Calculated properties

| formula | space group | case | method | remark | result |
|---|---|---|---|---|---|
| a vacancy of Ti in free-standing monolayer TiS3 | - | - | HSE06 | the same atoms are lower as another defect; such sites, shapes and spins missed their lab check | total spin magnetisation (q = 0) 0.0 μB; total spin magnetisation (q = -1) 1 μB |
| freestanding (101)-oriented tetragonal HfO2 (P42/nmc) thin film with a thickness of 6 cation layers | - | indexed on a 3.6 × 3.6 × 5.2 Å cell, 1×2 cell, bare, doped with 2 Y for Hf and 1 O vacancy per 89 Å² cell, dopants in the outermost cation layer | LDA on r2SCAN+rVV10 geometries | not checked against measurements; the doped film is only metastable | solution energy relative to bixbyite Y2O3 and monoclinic HfO2 -0.853 eV per Y; ΔE_vac(doped) − ΔE_vac(undoped) with ΔE_vac taken as dopant-side face minus far face -0.15 eV |
| gas-phase reaction RhH(PF3)4 → RhH(PF3)3 + PF3 | - | - | a collision-limit estimate on CCSD(T)//PBE0-D3(BJ) | not checked against measurements | maximum possible log10 k∞ at 200 °C, k∞ in s⁻¹ 6.1; maximum possible log10 k∞ at 300 °C, k∞ in s⁻¹ 8.7; maximum possible log10 k∞ at 400 °C, k∞ in s⁻¹ 10.4 |
| Langmuir–Hinshelwood step MoCl5* + AlH2* → MoCl4* + AlH2Cl* on Mo(110) | - | - | harmonic transition-state theory on rev-vdW-DF2 | this method missed its lab check on barriers; only an estimate, as no saddle converged | base-10 logarithm of the per-site forward rate constant in s⁻¹ at 200 °C and unit coverages 9.5; base-10 logarithm of the per-site forward rate constant in s⁻¹ at 300 °C and unit coverages 10.1; base-10 logarithm of the per-site forward rate constant in s⁻¹ at 400 °C and unit coverages 10.4; base-10 logarithm of the per-site reverse rate constant in s⁻¹ at 300 °C and unit coverages 0.2 |
| gas-phase reaction InCl2(NHiPr) → InHCl2 + HN=CMe2 | - | - | CCSD(T)//PBE0-D3(BJ) | not checked against measurements | enthalpy of activation, ΔH‡, at T = 298 K for one step 136.3 kJ mol⁻¹ |
| polar Pca2₁ phase of ZrO2 with 6.25 cat.% Gd and 6.25 cat.% Ta | - | stress-free boundary conditions, one quasirandom Zr28Gd2Ta2O64 simulation cell, whole-cell polarization switching that swaps polar and spacer layers | LDA | not checked against measurements | ferroelectric switching barrier 32.4 meV per formula unit; E_reversed − E_initial (dopants fixed in place) -2.0 meV per formula unit; switched charge density along c divided by two (P_s) 55.9 μC/cm2 |
| Ru (0001), bare | - | reaction [C6H13S]* + HfCl4 → Cl* + [C6H13S]HfCl3 at a full inhibitor layer of hexanethiol (bound by HexSH → C6H13S* + ½ H2; 5.7 per nm²), 1.57 nm² slab cell, gas phase at 10 Pa | transition-state theory on rev-vdW-DF2//r2SCAN+rVV10 | not checked against measurements; from a constrained structure, not a true saddle; the separated products may be too high; the top may be a constrained point on the way into the layer; with estimated vibrations | log10(net TOF / s⁻¹) at 150 °C, without competing reactions -34.5; log10(net TOF / s⁻¹) at 250 °C, without competing reactions -28.0; log10(net TOF / s⁻¹) at 350 °C, without competing reactions -23.6 |
| N_O in amorphous In-Ga oxide (In:Ga = 1:1) | - | O site with Ga–O = 1.81 Å and In–O = 2.05, 2.21 Å before defect formation | r2SCAN | a learned potential made the glass; not checked against measurements, and a related check on crystals missed; one site in one model | reaction energy for filling the oxygen vacancy with ½N2 (charge state 0 → -1, Fermi level at the CBM, negative if favorable) 1.19 eV; reaction energy for filling the oxygen vacancy with ½N2 (charge state +2 → -1, Fermi level at the CBM, negative if favorable) 1.45 eV |
| c-silicon | - | substitutional boron impurity complexed with the chromium interstitial, charge 0, spin 5/2, about C3v symmetry, nucleus: Si with 1 B at 2.07 Å and 3 Si at 2.39 Å, 4.31 Å from the atom with the most spin | r2SCAN on HSE06 geometries | the isotropic part lacks core polarization | ²⁹Si isotropic hyperfine coupling constant -4.57 MHz; A_dip(²⁹Si) (A∥ = A_iso + 2A_dip) -0.12 MHz |
| H_i in a-In-Zn-O (In:Zn = 2:1) | - | N = 168 atoms, sample 1, E_F − E_CBM = 0, with respect to ½H2 | r2SCAN | a learned potential made the glass; the activation energy is too high, to judge by measurements | combined formation (lowest) and long-range migration energy, E_f + E_b, in the +1 charge state -0.34 eV |
| amorphous InGaZnO4 | - | Zn atom (bonded to 4 O; 3.39 Å from the defect) at an O vacancy holding one H (charge -1; as H on metal; the missing O was bonded to 3 In and 1 Zn; nearest metals Zn at 1.5 Å, Zn at 1.7 Å, Zn at 1.8 Å, Zn at 2.4 Å and Zn at 3.2 Å) | LAK on r2SCAN geometries | such values missed their lab check; a learned potential made the glass; metals trap two of the electrons, and in HSE06 such forms are almost never as stable as charge +1; includes a lasting rearrangement of the glass | nuclear quadrupole coupling constant C_Q of ⁶⁷Zn -19.6 MHz |
| gas-phase dissociation Zr(NH2)(NMe2)2 → Zr(NH2)(NMe2) + NMe2 | - | - | PBE0-D3(BJ)//ωB97X-D3(BJ) | not checked against measurements; a ground state's spin is unsure | BDE at 0 K 3.91 eV |
| amorphous phase of Ti36W54N10 | - | liquid-quenched | PBEsol | its elements have begun to separate, so it may depend on the cell's size; a learned potential made the glass | representative N-to-nearest-N distance 3.01 Å; typical nearest-neighbour distance from N to Ti 2.00 Å; typical nearest-neighbour distance from N to W 2.11 Å; representative Ti-to-nearest-Ti distance 2.73 Å; typical nearest-neighbour distance from Ti to W 2.66 Å; representative W-to-nearest-W distance 2.58 Å |
| NiSi | Pnma | 0.2 at.% excess Ni | RPBE + dilute-defect thermodynamics | the same calculation in r2SCAN missed its lab check on diffusion in compounds | effective activation energy for Si vacancy-mediated diffusion along the a axis at 300 °C (formation + migration) 1.90 eV; Q_eff for a-axis diffusion via divacancies at 300 °C, E_f + E_m 3.06 eV; effective activation energy for Ni interstitial-mediated diffusion along the a axis at 300 °C (formation + migration) 2.31 eV; effective activation energy for Si interstitial-mediated diffusion along the a axis at 300 °C (formation + migration) 4.91 eV |
| amorphous SiO2 with 4.1 OH groups/nm² | - | Si atom (in a molecule with no bond to the surface; bonded to O and 3 C) of intact adsorbed SiMe3(OMe), at a coverage of 0.69/nm² | HSE06 ΔSCF on r2SCAN+rVV10 geometries | not checked against measurements; one small patch, and a learned potential made the glass; the surface is metastable, as it has a lower form | core-level Si 2p3/2 binding-energy shift (relative to Si bonded to O and 3 C in gaseous SiMe3(OMe)) -0.21 eV |
| a-In–Ga–Zn–O with cation ratio In:Ga:Zn = 1:1:2 | - | O atom (bonded to 1 In, 1 Ga and 1 Zn; 2.62 Å from the defect) at interstitial H (charge -1; as a hydroxyl; nearest metals In at 2.5 Å, In at 2.6 Å, In at 2.8 Å, Zn at 2.8 Å and Ga at 3.0 Å) | r2SCAN | such values missed their lab check; a learned potential made the glass; metals trap two of the electrons, and in HSE06 such forms are almost never as stable as charge +1; includes a lasting rearrangement of the glass | ¹⁷O quadrupolar coupling constant C_Q 5.74 MHz; electric-field-gradient (EFG) asymmetry η 0.23 |